DFT results

Within r2SCAN+U, monoclinic HO₅V₄ (Cm) is found to have a calculated energy gap of 0.00 eV.